Computed values

the Ni + Pd system (two neutral atoms in free space) (lowest state found, head-on (180° c.m. scattering), c.m. energies) was studied in scalar-relativistic r2SCAN (remark: not checked against measurements), where its closest-approach distance at 1000 eV equals 0.607 angstrom and its closest-approach distance at 3000 eV equals 0.4354 angstrom.
Within scalar-relativistic MP2, the Kr + Sb system (two neutral atoms in free space) (lowest state found, head-on (180° c.m. scattering), c.m. energies) (remark: not checked against measurements) is found to have a closest-approach distance at 1 eV of 2.778 angstrom, a closest-approach distance at 3 eV of 2.314 angstrom, a closest-approach distance at 10 eV of 1.869 angstrom, a closest-approach distance at 30 eV of 1.549 angstrom, a closest-approach distance at 100 eV of 1.213 angstrom and a closest-approach distance at 300 eV of 0.937 angstrom.